{"compound": "orthorhombic NbRuCN", "space_group": "Amm2", "method": "GGA-PBEsol", "lowest zone-center optical phonon frequency (negative if imaginary) [cm^-1]": -90.91}
{"compound": "rhombohedral Ga₂InBAs₄", "space_group": "R3m", "system": "-1.6% isotropic strain within the (0001) plane", "method": "GGA-PBEsol", "lowest zone-center optical phonon frequency (negative if imaginary) [cm^-1]": 37.88}
{"compound": "hexagonal titanium cobalt silicide TiCoSi", "space_group": "P6̄2m", "system": "-1.2% uniaxial deformation along [112̄0]", "method": "PET-MAD-S 1.6 (machine-learned potential)", "lowest zone-center optical phonon frequency (negative if imaginary) [cm^-1]": 84.56}
{"compound": "rutile VO2", "space_group": "P42/mnm", "system": "at 10 GPa", "method": "SevenNet-l3i5 (machine-learned potential)", "lowest zone-center optical phonon frequency (negative if imaginary) [cm^-1]": 68.42}
{"compound": "orthorhombic Au₂AgAl intermetallic", "space_group": "Immm", "method": "GGA-PBEsol", "lowest zone-center optical phonon frequency (negative if imaginary) [cm^-1]": 74.24}
{"compound": "tetragonal Hf₂Pd₃Ag intermetallic", "space_group": "P4mm", "system": "uniaxially strained by +1% along [001], zero transverse strain", "method": "PET-OMat-S (machine-learned potential)", "lowest zone-center optical phonon frequency (negative if imaginary) [cm^-1]": 71.70}
{"compound": "orthorhombic magnesium hafnium nitride MgHfN₂", "space_group": "Pnma", "method": "r2SCAN meta-GGA", "lowest zone-center optical phonon frequency (negative if imaginary) [cm^-1]": 84.22, "average κ_L at room temperature [W m⁻¹ K⁻¹]": 24.56, "direction-averaged lattice contribution to the thermal conductivity at room temperature with every element isotopically pure [W m⁻¹ K⁻¹]": 24.98}
{"compound": "orthorhombic Cd₂Hg₂SeTe₃", "space_group": "Fmm2", "method": "PET-OMAD-S (machine-learned potential)", "lowest zone-center optical phonon frequency (negative if imaginary) [cm^-1]": 19.03}
{"compound": "scheelite-type PWO", "space_group": "I4₁/a", "method": "r2SCAN meta-GGA", "lowest zone-center optical phonon frequency (negative if imaginary) [cm^-1]": 59.11}
{"compound": "trigonal barium manganese tungsten oxide BaMnWO₆", "space_group": "P312", "system": "-1% uniaxial deformation along [112̄0]", "method": "r2SCAN meta-GGA", "lowest zone-center optical phonon frequency (negative if imaginary) [cm^-1]": 67.36}
{"compound": "monoclinic SnSi₄Ge₂C", "space_group": "Cm", "method": "GGA-PBEsol", "lowest zone-center optical phonon frequency (negative if imaginary) [cm^-1]": 48.30}
{"compound": "trigonal Zn₂Mg₂S₃Se", "space_group": "P3m1", "method": "r2SCAN meta-GGA", "lowest zone-center optical phonon frequency (negative if imaginary) [cm^-1]": 45.39, "average κ_L at room temperature [W m⁻¹ K⁻¹]": 12.99, "lattice thermal conductivity κ_⊥ (normal to c) at room temperature [W m⁻¹ K⁻¹]": 14.74, "lattice thermal conductivity κ_L along c at room temperature [W m⁻¹ K⁻¹]": 9.478, "direction-averaged lattice contribution to the thermal conductivity at room temperature with every element isotopically pure [W m⁻¹ K⁻¹]": 13.62}
{"compound": "rhombohedral manganese metal", "space_group": "R3̄m", "system": "+1% isotropic strain within the (0001) plane", "method": "r2SCAN meta-GGA", "lowest zone-center optical phonon frequency (negative if imaginary) [cm^-1]": 103.7}
{"compound": "MAX-phase GaTa₂C", "system": "uniaxially strained by +2.4% along [11̄00], zero transverse strain", "method": "MACE-MPA-0 (machine-learned potential)", "lowest zone-center optical phonon frequency (negative if imaginary) [cm^-1]": 58.04}
{"compound": "tetragonal LaAgMgGa₄ intermetallic", "space_group": "P4/mmm", "method": "SOGGA", "lowest zone-center optical phonon frequency (negative if imaginary) [cm^-1]": 54.14}
{"compound": "alpha-tin monoselenide", "method": "optB88-vdW", "lowest zone-center optical phonon frequency (negative if imaginary) [cm^-1]": 17.62}